Calculated properties

diamond cubic Si, Au_Si-Al_Si associate, charge 0, spin 1, about C3v symmetry, nucleus: Si with 3 Si at 2.34 to 2.37 Å and 1 Al at 2.43 Å, 4.05 Å from the atom with the most spin, mean of 3 alike
functional: r2SCAN on HSE06 geometries
remark: the ground state is unsure; the isotropic part lacks core polarization
A_iso(²⁹Si): -10.0 MHz
b(²⁹Si) (A∥ = a + 2b): -2.57 MHz

α-quartz SiO2 [P3221, no. 154], Zr_Si-Zr_Si associate, charge -1, spin 1/2, about C1 symmetry, nucleus: Si with 4 O at 1.58 to 1.63 Å, 5.15 Å from the atom with the most spin
functional: PBEsol on HSE06 geometries
remark: a lower, rearranged state exists; the isotropic part lacks core polarization
A_iso(²⁹Si): -13.0 MHz
b(²⁹Si) (A∥ = a + 2b): -0.81 MHz

4H-SiC [P63mc, no. 186], Ti_Si-N_C associate, 4H polytype, charge 0, spin 1/2, on the hexagonal site of C and the quasi-cubic site of Si, about Cs symmetry, nucleus: Si with 4 C at 1.85 to 1.91 Å, 3.22 Å from the atom with the most spin, mean of 2 alike
functional: HSE
remark: the isotropic part lacks core polarization
A_iso(²⁹Si): -11.4 MHz
b(²⁹Si) (A∥ = a + 2b): -0.63 MHz